Relaxed structures from a DFT study of an adatom of W on free-standing monolayer WS2 (2H) under 2% biaxial tension

They can include metastable forms and reference structures, such as a clean host or a free molecule. Learned potentials proposed many of the starting structures, and made any amorphous part.

A slab (S72W37, charge -2), relaxed in r2SCAN+rVV10:
109
Lattice="19.4003 0 0 -9.7001 16.8011 0 0 0 19" pbc="T T F"
S -0.002 2.222 7.797
S -7.776 15.687 7.799
S 7.79 15.697 7.806
S 3.257 1.88 7.972
S 6.485 1.874 7.961
S 9.705 1.872 7.959
S 12.926 1.876 7.962
S 16.147 1.886 7.974
S -1.64 4.743 7.967
S 1.648 4.74 7.965
S 4.866 4.677 7.961
S 8.093 4.672 7.961
S 11.318 4.673 7.963
S 14.543 4.679 7.965
S -3.234 7.491 7.962
S 0.004 7.495 7.959
S 3.244 7.491 7.959
S 6.475 7.469 7.96
S 9.706 7.465 7.964
S 12.937 7.469 7.963
S -4.83 10.254 7.963
S -1.607 10.273 7.963
S 1.616 10.273 7.961
S 4.842 10.254 7.959
S 8.089 10.255 7.964
S 11.324 10.255 7.967
S -6.412 13.009 7.969
S 6.425 13.012 7.961
S 9.707 13.039 7.976
S -3.206 13.056 7.96
S 0.005 13.063 7.961
S 3.216 13.057 7.955
S -4.77 15.857 7.966
S -1.591 15.864 7.959
S 1.601 15.866 7.958
S 4.781 15.857 7.96
W 0.017 0.01 8.375
W 3.336 0.001 9.503
W 6.51 0 9.5
W 9.706 0.006 9.499
W 12.901 0 9.498
W 16.074 0.005 9.495
W 4.865 2.808 9.497
W 8.096 2.805 9.498
W 11.313 2.805 9.499
W 14.544 2.81 9.501
W -1.662 2.887 9.503
W 1.669 2.887 9.503
W -3.246 5.638 9.503
W 3.256 5.637 9.5
W 6.478 5.608 9.499
W 9.705 5.603 9.5
W 12.932 5.609 9.502
W 0.005 5.652 9.502
W -4.848 8.401 9.503
W -1.609 8.414 9.503
W 1.62 8.414 9.501
W 4.859 8.401 9.5
W 8.087 8.394 9.501
W 11.324 8.394 9.503
W -6.44 11.17 9.504
W -3.217 11.199 9.503
W 0.006 11.203 9.501
W 3.229 11.2 9.499
W 6.451 11.172 9.5
W 9.706 11.189 9.504
W -8.03 13.917 9.504
W 8.042 13.917 9.497
W -4.802 13.978 9.503
W -1.603 13.996 9.502
W 1.614 13.996 9.499
W 4.814 13.98 9.497
W 0.006 0.002 10.627
S 3.264 1.884 11.025
S 6.484 1.876 11.035
S 9.705 1.872 11.038
S 12.925 1.875 11.037
S 16.148 1.882 11.028
S -1.639 4.741 11.039
S 1.649 4.742 11.038
S 4.867 4.676 11.035
S 8.092 4.671 11.037
S 11.317 4.671 11.038
S 14.543 4.678 11.039
S -3.234 7.49 11.044
S 0.006 7.496 11.045
S 3.246 7.49 11.041
S 6.474 7.467 11.039
S 9.704 7.463 11.039
S 12.936 7.467 11.042
S -4.829 10.254 11.045
S -1.604 10.273 11.043
S 1.618 10.274 11.04
S 4.84 10.254 11.041
S 8.087 10.254 11.038
S 11.323 10.254 11.041
S -6.413 13.011 11.041
S 6.425 13.011 11.034
S 9.705 13.043 11.03
S -3.204 13.058 11.046
S 0.007 13.065 11.041
S 3.218 13.058 11.041
S -4.768 15.857 11.038
S -1.59 15.866 11.041
S 1.602 15.865 11.04
S 4.781 15.859 11.033
S 0.007 2.223 11.201
S -7.77 15.696 11.203
S 7.791 15.699 11.198
